r2SCAN+SOC predicts that the SrRuIrGa2 (100) surface (space group I-4m2, no. 119) (12.7 Å slab) has a workfunction of 3.94 eV. DFT-r2SCAN predicts that the ScAlGe (100) surface (space group C2/m, no. 12) (12.3 Å slab) has an average distance from each atom to its closest neighbor of 2.651 Å, a slab thickness d between the centres of the outermost atoms of 10.74 Å and a shortest interatomic distance of 2.558 Å. DFT (LDA) predicts that NiRhF6 (space group R-3) (remark: doubtful) has a volume of 10.4 Å3/atom. DFT-HSE06 gives the In2Ga2N3As (11-20) surface (space group R3m, no. 160) (5.3 Å slab) (remark: doubtful: this k-mesh is coarse for a metal) an ionization energy of 5.37 eV.